crystal  symmetry  case  method  remark  result
amorphous InGaZnO_x (In/Ga/Zn molar ratio 2/3/1)  -  In atom (bonded to 6 O; 2.92 Å from the defect) at interstitial H (charge +1; as a hydroxyl; nearest metals Ga at 2.3 Å, In at 2.6 Å, In at 2.7 Å, In at 2.9 Å and In at 2.9 Å)  r2SCAN meta-GGA  such values missed their lab check, which had only other elements; a learned potential made the glass  ¹¹⁵In nuclear quadrupole coupling constant (C_Q) -207 MHz; electric field gradient asymmetry parameter 0.48
Nb3Al  Pm-3n  free-standing 1.01 nm thick (110) film, 11 atomic layers, both faces Nb-terminated and cut 0.92 Å above the next Al layer, 300 K, current along [001]  r2SCAN meta-GGA  not checked against measurements; magnetic here, unlike the bulk, perhaps spuriously; functionals differ widely on its moments; another spin state competes  width-normalized ballistic conductance 6.45 G₀/nm; Sharvin conductance per unit area 0.494 ×10¹⁵ S/m²; (G_bal/A)/(G_bal/A)_bulk 0.512; conductivity relative to bulk at the same constant relaxation time 0.379; ratio of majority-spin to total ballistic conductance 51 %
a-Ga-Zn-O (cation ratio Ga:Zn = 2:1)  -  Ga atom (bonded to 4 O; 3.31 Å from the defect) at an O vacancy (charge 0; the missing O was bonded to 2 Ga and 1 Zn; nearest metals Ga at 1.4 Å, Ga at 1.6 Å, Zn at 2.4 Å, Ga at 3.1 Å and Ga at 3.3 Å)  r2SCAN meta-GGA  not checked against measurements; a learned potential made the glass; with the core hole its sign may differ  Ga 1s binding energy shift in the initial-state approximation, relative to the Ga mean in the pristine film 0.39 eV; ΔEB(Ga 1s, initial state) with respect to the same site in the defect-free cell -0.19 eV
monoclinic HfO2  -  N-N pair (N(O)–N(O)), 3-fold Hf-coordinated O site (mean distance 2.08 Å) and 3-fold Hf-coordinated O site (mean distance 2.08 Å), total magnetic moment 1 μB for q = +3 and 2 μB for q = +2, metastable configuration for q = +2  DD-r²SCAN + one-dimensional multiphonon theory with HSE06 coupling  it has rearranged away from the named sites; the host also self-traps holes; the repulsion is overstated; depends on where the coupling is taken; such values missed their lab check badly, and real capture can be far faster  hole trapping cross-section at 300 K, direct multiphonon mechanism, trap charge +2 before capture 1.6e-22 cm²